Calculated properties

aluminium fluoride [R-3m] | GGA-PBEsol | Hill shear modulus 79.97 GPa | Young's modulus (Voigt–Reuss–Hill average) 199.6 GPa | C$_{13}$ 94.82 GPa | C$_{33}$ 203.7 GPa | polycrystalline Poisson's ratio ν (Hill average) 0.248 | v$_L$ (polycrystal) 8.964 km s⁻¹